Computed values

1. Nb4N5 (space group I4/m): LDA (VWN) DOS near E_F (about ±0.2 eV) 0.218 states/eV per atom
2. Fe2 Hf1 Mn2 Si4 Zr1 (space group C222, #21), +3.6% shear strain between [010] and [001]: r2SCAN DOS near E_F (about ±0.2 eV) 0.408 states/eV per atom, electron spin polarization in an energy window around E_F 25.53 %, maximum local spin moment 2.816 Bohr magnetons, energy relative to the unstrained structure 5.642 meV atom⁻¹, shear stress 3.607 GPa
3. Ba2 Pt1 (space group R-3m, #166): HSE06 DOS near E_F (about ±0.2 eV) 0.432 states/eV per atom, ⟨v_F⟩ 4.789 10⁵ m/s
4. InSnBi (space group F-43m): r2SCAN DOS near E_F (about ±0.2 eV) 0.647 states/eV per atom, ⟨v_F⟩ 9.353 10⁵ m/s
5. Ru (space group R-3m, #166): r2SCAN+SOC DOS near E_F (about ±0.2 eV) 0.839 states/eV per atom
6. Y4LiZn (space group P4/mmm): r2SCAN DOS near E_F (about ±0.2 eV) 1.209 states/eV per atom
7. Cd1 Ga1 Ni2 (space group P4/mmm, #123), on the lattice of MgNi2Ga: PBEsol DOS near E_F (about ±0.2 eV) 0.529 states/eV per atom, ⟨v_F⟩ 5.497 10⁵ m/s, free-carrier plasma energy averaged over all directions 6.565 eV, Drude ħω_p (ab-plane component) 6.730 eV, bare c-axis plasma frequency ω_p,c 6.221 eV, orientationally averaged ρλ figure of merit 7.479 10⁻¹⁶ Ω m²
8. Ta1 W5 (space group Cmmm, #65): LDA DOS near E_F (about ±0.2 eV) 0.376 states/eV per atom, modulus of rigidity (Hill average) 146.0 GPa, Hill-averaged Young's modulus 380.9 GPa, Poisson's ratio from the Hill-averaged bulk and shear moduli 0.304, polycrystalline longitudinal sound velocity 5.167 km/s, transverse acoustic velocity v_T in polycrystalline form 2.740 km/s
9. Ag5 Pt1 (space group P-6m2, #187): PBEsol DOS near E_F (about ±0.2 eV) 0.329 states/eV per atom, modulus of rigidity (Hill average) 43.14 GPa, Hill-averaged Young's modulus 117.5 GPa, free-carrier plasma energy averaged over all directions 7.599 eV, Drude ħω_p (ab-plane component) 8.296 eV, bare c-axis plasma frequency ω_p,c 5.965 eV
10. Rh1 V1 (space group P2/m, #10): LDA DOS near E_F (about ±0.2 eV) 0.716 states/eV per atom
11. Al1 As1 B1 Sb1 (space group R3m, #160): r2SCAN+rVV10 DOS near E_F (about ±0.2 eV) 0.161 states/eV per atom, ⟨v_F⟩ 4.099 10⁵ m/s
12. Ag1 Sn1 Ti6 (space group P-6m2, #187): r2SCAN (remark: doubtful: the average over energy may be far from the value at the Fermi level itself, and can even change the other way) DOS near E_F (about ±0.2 eV) 1.113 states/eV per atom
13. Ag3 Ca1 Ga1 (space group I4mm, #107): r2SCAN DOS near E_F (about ±0.2 eV) 0.394 states/eV per atom
14. Sr2MgAlIn2 (space group Cm), +0.75% uniaxial strain along [010]: HSEsol+SOC DOS near E_F (about ±0.2 eV) 0.345 states/eV per atom, energy relative to the unstrained structure 0.439 meV atom⁻¹, applied uniaxial stress (σ > 0 for tension) 0.482 GPa
15. NiHfN2 (space group I41/amd): HSE06 (remark: not the ground state; doubtful) DOS near E_F (about ±0.2 eV) 0.177 states/eV per atom
16. NiAs-type NbS (space group P63/mmc), started as NiAs type: GAM DOS near E_F (about ±0.2 eV) 0.768 states/eV per atom, ⟨v_F⟩ 4.912 10⁵ m/s, free-carrier plasma energy averaged over all directions 6.618 eV, Drude ħω_p (ab-plane component) 6.669 eV, bare c-axis plasma frequency ω_p,c 6.515 eV, orientationally averaged ρλ figure of merit 7.030 10⁻¹⁶ Ω m²